Relaxed structures from a DFT study of Co on Ti's site in TiO2 (I41/amd)

They can include metastable forms, forms that only their symmetry keeps from distorting, and reference structures, such as a clean host or a free molecule. Many lattices were held, and may come from another functional. Learned potentials proposed many of the starting structures, and made any amorphous part.

A supercell with the defect (1 Co, 108 O and 53 Ti atoms, net moment 5 μB), relaxed in HSE06:
162
Lattice="-3.7775 7.5551 9.5809 -7.5551 3.7775 -9.5809 -13.2214 -1.8888 4.7904" pbc="T T T"
O -15.132 2.833 -6.405
O -11.379 2.836 -6.386
O -7.541 2.834 -6.313
Ti -13.297 2.843 -5.993
Ti -9.595 2.838 -5.989
Ti -5.505 2.836 -5.95
O -13.244 4.723 -5.571
O -9.399 4.707 -5.585
O -17.005 2.836 -4.01
O -13.231 2.836 -4.011
O -9.494 2.836 -3.996
O -5.602 2.834 -3.991
O -9.451 6.603 -4.019
Ti -16.997 4.724 -3.589
Ti -13.215 4.721 -3.592
Ti -9.442 4.711 -3.589
O -15.113 4.73 -3.171
O -11.336 4.731 -3.183
O -7.553 4.705 -3.177
O -16.95 0.943 -1.597
O -13.203 0.94 -1.618
O -9.435 0.935 -1.621
O -5.665 0.936 -1.615
O -1.888 0.949 -1.61
O -20.777 4.727 -1.614
O -17 4.7 -1.611
O -13.221 4.716 -1.618
O -9.44 4.719 -1.622
O -5.667 4.728 -1.618
O -13.222 8.494 -1.616
O -9.446 8.497 -1.616
Ti -15.038 0.944 -1.186
Ti -11.306 0.949 -1.196
Ti -7.548 0.95 -1.194
Ti -3.771 0.956 -1.199
Ti -18.895 4.729 -1.204
Ti -15.111 4.718 -1.198
Ti -11.337 4.73 -1.195
Ti -7.558 4.719 -1.196
Ti -11.341 8.509 -1.172
O -18.926 2.818 -0.788
O -15.089 2.831 -0.778
O -11.322 2.824 -0.791
O -7.551 2.833 -0.781
O -3.779 2.836 -0.783
O -18.883 6.607 -0.784
O -15.111 6.608 -0.783
O -11.33 6.601 -0.792
O -7.556 6.609 -0.781
O -11.328 10.389 -0.772
O -15.1 0.944 0.781
O -11.334 0.94 0.772
O -7.559 0.946 0.775
O -3.781 0.95 0.778
O -18.887 4.716 0.774
O -15.116 4.722 0.778
O -11.333 4.707 0.764
O -7.554 4.721 0.777
O -15.116 8.495 0.777
O -11.342 8.452 0.78
Ti -18.889 2.837 1.21
Ti -15.104 2.837 1.201
Ti -11.336 2.845 1.189
Ti -7.556 2.834 1.202
Ti -3.776 2.835 1.2
Ti -22.678 6.606 1.198
Ti -18.89 6.608 1.199
Ti -15.107 6.609 1.2
Ti -11.333 6.636 1.194
Ti -7.553 6.611 1.202
Ti -15.069 10.387 1.172
Co -11.252 10.388 1.194
O -16.995 2.844 1.615
O -13.22 2.836 1.612
O -9.444 2.832 1.615
O -5.668 2.839 1.618
O -20.781 6.6 1.615
O -17.003 6.606 1.616
O -13.229 6.592 1.615
O -9.437 6.597 1.619
O -13.241 10.389 1.66
O -11.34 -0.943 3.18
O -15.109 2.836 3.174
O -11.331 2.843 3.171
O -7.558 2.836 3.173
O -3.779 2.812 3.178
O -18.892 6.609 3.171
O -15.113 6.636 3.176
O -11.331 6.608 3.174
O -7.554 6.629 3.178
Ti -13.234 -0.957 3.622
Ti -9.484 -0.929 3.585
Ti -16.992 2.839 3.59
Ti -13.217 2.826 3.598
Ti -9.45 2.838 3.589
Ti -5.669 2.836 3.593
Ti -1.886 2.84 3.59
Ti -20.788 6.598 3.585
Ti -17.005 6.61 3.588
Ti -13.22 6.604 3.588
Ti -9.451 6.606 3.586
Ti -5.665 6.61 3.594
O -9.45 0.948 4.011
O -13.219 0.957 4.002
O -16.995 4.724 4.006
O -13.225 4.735 4.001
O -9.441 4.727 4.009
O -5.664 4.722 4.008
O -20.779 8.5 4.017
O -17.017 8.502 4.01
O -13.174 8.521 3.995
O -9.48 8.515 4.004
O -13.232 -0.895 5.574
O -17.004 2.837 5.566
O -9.443 2.839 5.568
O -5.668 2.835 5.568
O -13.218 2.854 5.558
O -20.778 6.609 5.568
O -17 6.61 5.565
O -13.222 6.624 5.557
O -9.437 6.618 5.565
O -5.668 6.608 5.569
Ti -13.223 0.922 5.985
Ti -16.995 4.722 5.988
Ti -13.221 4.716 5.978
Ti -9.438 4.722 5.989
Ti -5.657 4.719 5.991
Ti -20.753 8.5 5.954
Ti -16.985 8.499 5.969
Ti -13.212 8.503 5.98
Ti -9.439 8.494 5.997
O -15.118 0.97 6.409
O -11.328 0.964 6.41
O -18.888 4.722 6.408
O -15.109 4.73 6.403
O -11.331 4.736 6.404
O -7.555 4.725 6.408
O -3.78 4.724 6.405
O -18.879 8.499 6.406
O -15.106 8.494 6.398
O -11.327 8.523 6.404
O -7.55 8.491 6.41
O -22.647 8.499 6.451
O -16.996 4.717 7.962
O -13.22 4.715 7.96
O -9.443 4.722 7.963
Ti -15.108 4.722 8.382
Ti -11.337 4.72 8.376
Ti -7.556 4.712 8.381
O -15.113 2.829 8.799
O -18.864 6.61 8.805
O -15.105 6.605 8.801
O -11.33 6.609 8.8
O -7.542 6.611 8.807
O -15.111 4.716 10.357
O -11.343 4.717 10.356
Ti -18.872 6.604 10.781
Ti -15.115 6.61 10.771
Ti -11.322 6.605 10.765
O -17 6.602 11.2
O -13.231 6.611 11.2
O -9.459 6.611 11.201
